Compound	Space group	Case	Theory	Density of states within about 0.4 eV of the Fermi level [states/eV per atom]
La5Pb3S	P63/mcm	Ga-on-Pb substitution, substitution level 1/12	HSE	0.485
Ti3SiN2	P63/mmc	Ge-on-Si substitution, substitution level 1/8	r2SCAN+D3(BJ)-ATM	0.375
Pd2Ni2GeSi	P4mm	-	TASK	0.179
HfIn2	P4/mmm	Hg substituting for In, 1 in 16	rMS-RPBEl	0.689